Simulation summary

crystal, symmetry, case, functional, E_vac − EF [eV]
CaCu5-type YCu5(11-20), -, -, DFT (r2SCAN), 3.98
BiZr2O2(102), "I4/mmm, tetragonal", -, DFT (r2SCAN), 3.63
BaMg6Si2(112), "P4/mmm, tetragonal", -, DFT (r2SCAN), 3.70
Ti5N2(100), "C2/c, monoclinic", -, DFT-PBEsol, 3.82
La4SiO2(105), "I4/mmm, tetragonal", -, DFT (r2SCAN), 2.87
Y2Ni2Cu(112), "Immm, orthorhombic", no spin, DFT (r2SCAN), 3.33
Zr5Ge3B(21-30), "P6_3/mcm, hexagonal", -, DFT (r2SCAN), 4.25
Ta2Mo3Si, P63/mmc, (11-20) surface, r²SCAN+rVV10, 3.79